DFT-r2SCAN predicts that MnCoPd₃Ni₃ (P-4m2) ((001) plane strained biaxially by -3%, remaining dimensions unchanged) has an average DOS within approximately ±0.2 eV of the Fermi level of 0.657 states/eV per atom, a near-EF spin polarization of -59.05 %, a highest spin moment of any atom of 3.939 μ_B, a strain energy Es of 33.63 meV/atom and a mean in-plane normal stress in the tension-positive convention of -15.02 GPa.
DFT-PBEsol predicts that W3Ge2Si4 (C2/m) (remark: doubtful) has an average DOS within approximately ±0.2 eV of the Fermi level of 0.128 states/eV per atom.
DFT-PBEsol predicts that WMoC (I-4m2) has an average DOS within approximately ±0.2 eV of the Fermi level of 0.411 states/eV per atom.
PW91 gives HfTaTiSi6 (P2) an average DOS within approximately ±0.2 eV of the Fermi level of 0.282 states/eV per atom.
DFT-PBE gives Mn₆SnBi (P-6m2) ((11-20) plane strained biaxially by -3%, remaining dimensions unchanged) (remark: doubtful) an average DOS within approximately ±0.2 eV of the Fermi level of 0.753 states/eV per atom and a near-EF spin polarization of 11.81 %.
DFT-PBE predicts that Sr2MoCrO6 (P4/mmm) (+2% biaxial strain in the (001) plane, other dimensions held) (remark: not the ground state) has an average DOS within approximately ±0.2 eV of the Fermi level of 0.327 states/eV per atom, a near-EF spin polarization of 12.19 % and a highest spin moment of any atom of 2.317 μ_B.
DFT-PBEsol gives Ir₂PtNiSi₄ (Amm2) ((010) plane strained biaxially by -1.2%) an average DOS within approximately ±0.2 eV of the Fermi level of 0.314 states/eV per atom, a strain energy Es of 3.560 meV/atom and a mean in-plane normal stress in the tension-positive convention of -3.361 GPa.
DFT-PBEsol gives CoNi2Ge6 (Immm) (on the lattice of CoNi2Si6) an average DOS within approximately ±0.2 eV of the Fermi level of 0.239 states/eV per atom.
revPBE predicts that Lu3Sc5Se (P-62m) has an average DOS within approximately ±0.2 eV of the Fermi level of 1.210 states/eV per atom.
DFT (LDA) predicts that GaBAsSb (Pmm2) (constrained to the InBAsSb lattice) has an average DOS within approximately ±0.2 eV of the Fermi level of 0.441 states/eV per atom and a mean Fermi velocity ⟨vF⟩ of 6.391 10⁵ m/s.
DFT-r2SCAN gives an atomically thin sheet of TaSe₂ (biaxial in-plane strain ε = -1%) an average DOS within approximately ±0.2 eV of the Fermi level of 0.763 states/eV per atom, a strain energy Es of 3.264 meV/atom and an average in-plane stress σ2D (+ tensile, − compressive) of -1.484 N/m.
DFT-r2SCAN gives Ti₂SiGe (Pmmm) an average DOS within approximately ±0.2 eV of the Fermi level of 0.538 states/eV per atom.
optB88-vdW predicts that TaWSe2Te2 (P-6m2) (-1% uniaxial strain along [1-100]) has an average DOS within approximately ±0.2 eV of the Fermi level of 0.533 states/eV per atom, a strain energy Es of 0.977 meV/atom and a uniaxial tensile stress (negative in compression) of -1.302 GPa.
DFT-r2SCAN predicts that La₂FeScO₆ (P4/mmm) has an average DOS within approximately ±0.2 eV of the Fermi level of 0.187 states/eV per atom and a near-EF spin polarization of 0.84 %.
DFT-PBE predicts that NiCu₂Be (P4/mmm) has an average DOS within approximately ±0.2 eV of the Fermi level of 0.278 states/eV per atom and a mean Fermi velocity ⟨vF⟩ of 6.403 10⁵ m/s.
revPBE+D3(BJ) predicts that SiSn (R3m) (-2.25% strain along the [11-20] axis, no transverse cell relaxation) has an average DOS within approximately ±0.2 eV of the Fermi level of 0.110 states/eV per atom.
LAK predicts that TiSi (Cmmm) has an average DOS within approximately ±0.2 eV of the Fermi level of 0.532 states/eV per atom.
PW91 gives TaNbRu₅Ir (Pmm2) an average DOS within approximately ±0.2 eV of the Fermi level of 1.083 states/eV per atom.
DFT-PBEsol gives AgAuGa₂O₄ (P-6m2) (remark: doubtful) an average DOS within approximately ±0.2 eV of the Fermi level of 0.056 states/eV per atom.
AM05 gives cubic NbC an average DOS within approximately ±0.2 eV of the Fermi level of 0.359 states/eV per atom, a mean Fermi velocity ⟨vF⟩ of 8.240 10⁵ m/s, a Voigt–Reuss–Hill shear modulus of 217.5 GPa, a polycrystalline Young's modulus (Hill) of 531.7 GPa, a C11 of 723.7 GPa and a C12 of 116.9 GPa. Experimentally, it has a shear modulus of 182 GPa, a Young's modulus of 580 GPa, a C11 of 620 GPa (rock salt, single crystal) and a C12 of 200 GPa (rock salt, single crystal).
DFT (LDA) gives LiRuIn2 (Fm-3m) (+4.5% biaxial strain in the (110) plane) an average DOS within approximately ±0.2 eV of the Fermi level of 0.507 states/eV per atom, a mean Fermi velocity ⟨vF⟩ of 6.230 10⁵ m/s, a strain energy Es of 38.69 meV/atom and a mean in-plane normal stress in the tension-positive convention of 7.888 GPa.
DFT-PBEsol gives CaZrPd₄Bi₂ (R-3m) ((0001) plane strained biaxially by +1%) an average DOS within approximately ±0.2 eV of the Fermi level of 0.262 states/eV per atom, a strain energy Es of 2.313 meV/atom and a mean in-plane normal stress in the tension-positive convention of 1.820 GPa.
DFT (LDA) predicts that Ag₃CuNi₂Sn₂ (P-4m2) ([100] axis strained uniaxially by +1.6%) has an average DOS within approximately ±0.2 eV of the Fermi level of 0.467 states/eV per atom.
r2SCAN+rVV10 predicts that TaW₃Ag (Cm) (+2% strain along the [001] axis, no transverse cell relaxation) (remark: doubtful: the average over energy may be far from the value at the Fermi level itself, and can even change the other way) has an average DOS within approximately ±0.2 eV of the Fermi level of 0.631 states/eV per atom.
DFT-PBEsol gives WN (Fm-3m) an average DOS within approximately ±0.2 eV of the Fermi level of 0.630 states/eV per atom, a mean Fermi velocity ⟨vF⟩ of 8.432 10⁵ m/s and an E − EWZ of 334.8 meV/atom.
DFT-PBEsol gives Fe2Co3Ni3 (Fmmm) (-4.5% uniaxial strain along [010]) an average DOS within approximately ±0.2 eV of the Fermi level of 0.874 states/eV per atom, a near-EF spin polarization of -56.13 %, a highest spin moment of any atom of 2.630 μ_B, a strain energy Es of 9.609 meV/atom and a uniaxial tensile stress (negative in compression) of -5.785 GPa.
DFT-PBE predicts that CaSbO3 (Pm-3m) has an average DOS within approximately ±0.2 eV of the Fermi level of 0.141 states/eV per atom.
r2SCAN+rVV10 predicts that Sn₆O (P-31m) has an average DOS within approximately ±0.2 eV of the Fermi level of 0.521 states/eV per atom.
DFT-PBEsol gives LaPt₃Ga₂ (P6/mmm) an average DOS within approximately ±0.2 eV of the Fermi level of 0.349 states/eV per atom.
LDA (VWN) gives Cu₂NiAl (F-43m) (at 10 gigapascals) an average DOS within approximately ±0.2 eV of the Fermi level of 0.385 states/eV per atom and a mean Fermi velocity ⟨vF⟩ of 8.389 10⁵ m/s.
r2SCAN+D3(BJ) gives IrCu (R-3m) an average DOS within approximately ±0.2 eV of the Fermi level of 1.058 states/eV per atom, a mean Fermi velocity ⟨vF⟩ of 4.026 10⁵ m/s and an E − E(C2/m) of -370.2 meV/atom.
TPSS predicts that ZrRu3Si2Ge2 (Pm) (on the lattice of ZrPt3Si2Ge2) has an average DOS within approximately ±0.2 eV of the Fermi level of 0.577 states/eV per atom.